DFT results

* Na4CrSO8 (space group Amm2): LDA+U (remark: doubtful) electron effective mass 3.62 electron masses
* ScAlGa2O6 (space group Cm, No. 8): PBEsol electron effective mass 0.34 electron masses